## rhombohedral hafnium gallium nitride (Hf2GaN) [R-3m, No. 166], Zr_Hf center, 1 in 14
PBEsol results
energy of substitution: -0.2 eV

## Sr2Li2CuAgO4 [C2]
r2SCAN results
atomic volume: 14 Å³ per atom

## gamma-Nb4N3 [I4/mmm], W substituting for Nb (5-fold site), 1 in 20
optPBE-vdW results
remark: doubtful: it includes the strain energy of another functional's geometry
energy of substitution: 1.9 eV

## orthorhombic V11Mo intermetallic [Immm, No. 71], neutral Vac_V center (site 1 of 5), 24-atom cell, Mo-rich
LDA results
remark: doubtful: it includes the strain energy of another functional's geometry
defect formation energy: 3.3 eV

## cubic La2NiGa6 intermetallic [Fm-3m, No. 225]
SevenNet-0 (machine-learned potential) results
lowest ω_opt(Γ) (< 0 if imaginary): 53.93 cm⁻¹

## trigonal hafnium niobium carbide (HfNb2C3) [P-3m1, No. 164], Ti_Nb center, 1 in 8
HSE06 results
energy of substitution: -0.7 eV

## orthorhombic potassium arsenide (KAs) [P212121, No. 19], (001) surface, 11.5 Å film
r2SCAN results
valence band maximum below the vacuum level: 2.0 eV

## TiSi2 [P3212], Ag substituting for Si, 1 in 18
r2SCAN results
energy of substitution: 2.5 eV

## antarcticite (CaH12O6Cl2)
HSE06 results
cell parameter a: 7.881 angstrom
c: 4.027 angstrom
lab value: a = 7.876, c = 3.955 Å (antarcticite)

## triclinic indium gallium aluminum phosphide (InGa3AlP5) [P1, No. 1], neutral Al_Ga center (site 2 of 3), 40-atom cell, from the pure elements
HSE06 results
remark: doubtful: it includes the strain energy of another functional's geometry
defect formation energy: -0.4 eV

## monoclinic Ti5MnIr6 intermetallic [P2/m, No. 10], (001) surface, 6.6 Å film
HSE06 results
remark: not the ground state; doubtful: it includes the strain energy of another functional's geometry
surface energy γ: 2.3 J/m2

## orthorhombic SrAl2Se2Te2 [Cccm, No. 66]
HSE06 results
calculated largest spacing between adjacent energy levels near the Fermi level: 2.907 eV
calculated ε(lowest unoccupied) − ε(highest occupied): 2.907 eV

## BaSi2 [P6/mmm], Cs substituting for Ba, 6.25% Cs
r2SCAN results
density of states within about 0.4 eV of the Fermi energy: 0.478 states/eV per atom

## IrPd3Ge2Si2 [Pm], Cu substituting for Ge (site 1 of 2), 1 in 8
r2SCAN results
density of states within about 0.4 eV of the Fermi energy: 0.254 states/eV per atom

## trigonal RhTeBr [P3m1, No. 156]
LDA results
remark: doubtful
directional harmonic mean hole mass ⟨1/mh*⟩⁻¹: 1.492 m₀

## orthorhombic PdCu5Zn6 intermetallic [Cmmm, No. 65], (010) surface, 5.7 Å film
r2SCAN+D3(BJ) results
calculated E_gap: 0.0 eV

## NaBrF2 [P63/mmc], Te substituting for Br, 1 in 8
HLE17 results
remark: doubtful: the cell's symmetry or starting geometry may have kept it from a lower structure
M_tot per cell: 1.03 μB

## trigonal Mo2Al intermetallic [P-3m1, No. 164], (10-11) surface, 8.8 Å film
HSE12s results
density of states within about 0.2 eV of the Fermi energy: 0.508 states/eV per atom

## orthorhombic InGaNAs(110) surface [Pmc21, No. 26], 6.6 Å film
r2SCAN+D4 results
surface energy γ: 0.8 J/m2

## Pd2AsTe [P-6m2], (11-20) surface, 7.9 Å film
r2SCAN+SOC results
surface energy γ: 0.5 J/m2

## tetragonal HfPdCu intermetallic [P4/mmm, No. 123]
MACE-MPA-0 (machine-learned potential) results
atomic volume: 16 Å³ per atom

## Ti2AlC MAX phase [P63/mmc], Pt substituting for Al, 1 in 8
r2SCAN+SOC results
density of states within about 0.4 eV of the Fermi energy: 0.470 states/eV per atom

## cubic ordered Zr0.5Ti0.5Zn2 [F-43m, No. 216], neutral V_Zr center, 24-atom cell
HSE06 results
density of states within about 0.4 eV of the Fermi energy: 0.361 states/eV per atom
spin polarization near EF: -9.05 %
highest spin moment of any atom: 1.456 μB

## trigonal scandium ruthenium telluride (Sc6RuTe2) [P31m, No. 157], Y_Sc center (11-fold site), 1 in 18
HSE06 results
remark: doubtful: the cells may differ in a second way, such as a distortion that only some of them made, so their differences needn't come from the stated change
density of states within about 0.4 eV of the Fermi energy: 0.580 states/eV per atom

## cubic cesium lithium cadmium fluoride (Cs2LiCdF6) [Fm-3m, No. 225]
SevenNet-0 (machine-learned potential) results
formation energy: -2.3 eV/atom

## tetragonal Ga4Al2P3As3 [P-4m2, No. 115], Si_Ga center (site 1 of 2), 1 in 16
HSE06 results
calculated largest spacing between adjacent energy levels near the Fermi level: 1.645 eV
calculated ε(lowest unoccupied) − ε(highest occupied): 0.000 eV

## rhombohedral hafnium niobium carbide (Hf4NbC5) [R-3m, No. 166], P_C center (site 3 of 3), 1 in 20
PBEsol results
density of states within about 0.4 eV of the Fermi energy: 0.225 states/eV per atom

## monoclinic Ir3Ni7 intermetallic [C2/m, No. 12], (100) surface, 12.6 Å film
r2SCAN+rVV10 results
density of states within about 0.2 eV of the Fermi energy: 1.629 states/eV per atom

## rhombohedral Cu6Zn intermetallic [R-3, No. 148], (10-11) surface, 8.5 Å film
r2SCAN+D3(BJ) results
surface energy γ: 2.4 J/m2

## Ti3AlC2 MAX phase, Au_Al center, 1 in 8
HSE06 results
remark: doubtful: it includes the strain energy of another functional's geometry
energy of substitution: 0.3 eV

## trigonal niobium vanadium carbide (Nb4V2C3) [P31m, No. 157], (10-10) surface, 13.7 Å film
r2SCAN results
surface energy γ: 3.2 J/m2

## orthorhombic MgZrCo intermetallic [Cmcm, No. 63], neutral V_Zr center, 36-atom cell, from the pure elements
HSE06 results
remark: doubtful: it includes the strain energy of another functional's geometry
defect formation energy: 0.2 eV